Simulation summary

Compound, Symmetry, Theory, Result
ScMg4Hf, P4/mmm, DFT-r2SCAN, logarithmic volume derivative of the magnetic moment 0.87; bulk modulus (K) 52.6 GPa
Cs₃TlF₆, I4/mmm, r²SCAN shifted to the HSE06 gap, energy at which direct absorption first reaches 1 per micrometre 5.91 eV; theoretical blueshift of the absorption onset from the bandgap 0.80 eV; energy at which direct absorption first reaches 10 per micrometre 6.54 eV; α_dir(589 nm) 0.00 per μm; theoretical maximum power conversion efficiency of a 0.5 μm thick solar cell from direct absorption 0.0 %
HfCu, P4mm, DFT-r2SCAN, E_f -0.13 eV per atom
CsRb2UF8, I-4m2, r²SCAN+U, energy above hull (E_hull) 11 meV/atom; crystal density 4.74 g cm⁻³
C₁₁H₁₃CuN₅O₄, P1̄, r²SCAN+rVV10 shifted to the HSE06 gap, energy at which direct absorption first reaches 1 per micrometre 3.46 eV; theoretical blueshift of the absorption onset from the bandgap 0.32 eV; energy at which direct absorption first reaches 10 per micrometre 4.07 eV; α_dir(589 nm) 0.00 per μm; theoretical maximum power conversion efficiency of a 0.5 μm thick solar cell from direct absorption 1.0 %
Nb₃Mo₇, C2/m, DFT-r2SCAN, theoretical bandgap 0.00 eV
Ta2VRh5, Pbam, DFT-r2SCAN, average Bader volume of Ta 12.7 Å3; average Bader volume of V 9.9 Å3; average Bader volume of Rh 16.3 Å3
FeCoIrAl, F-43m, DFT-r2SCAN, rigidity modulus 100 GPa; elastic modulus 261 GPa; transverse contraction ratio 0.30; crystal density 10.9 g cm⁻³; bulk modulus (K) 220 GPa; universal anisotropy 1.1